Compound	System	Theory	Result
[MoF(OH)2(H2O)3](aq)	S = 3/2 state in an octahedral environment	B3LYP-D4/C-PCM with 12 explicit outer waters	av. Mo–F bond distance 2.043 Å; mean Mo–O(hydroxido) bond length 2.078 Å; average Mo–Ow bond distance 2.206 Å; total number of HBs donated to the outer solvating waters 8; nHB accepted from outer-shell waters 7
[MoOF3(H2O)2](aq)	octahedral, spin multiplicity 2	B3LYP-D4/C-PCM with 12 explicit outer waters	av. Mo–F bond distance 1.948 Å; mean Mo–O(oxido) bond length 1.678 Å; average Mo–Ow bond distance 2.186 Å; total number of HBs donated to the outer solvating waters 4; nHB accepted from outer-shell waters 4